First-principles data

3C-silicon carbide (F$\bar{4}$3m), ε_[110] = +1.2%, uniaxial | GFN1-xTB (tight binding) (remark: doubtful: the result may have an error that comes from the set-up or the analysis) | effective mass of electrons: 0.43 m0; vs observed: unstrained SiC (cubic, F-43m): electron mass 0.345 m_e (average mass at X valley)
tetragonal CsAuBr3 perovskite (I4/mmm) | r2SCAN+D4 | effective mass of electrons: 0.12 m0
calcium cyanamide (CaCN$_2$) (R$\bar{3}$m), P = 8 GPa | GGA-PBE | effective mass of electrons: 0.77 m0
Al$_4$As$_3$Sb (I$\bar{4}$2m) | MS2 (remark: doubtful) | effective mass of electrons: 0.26 m0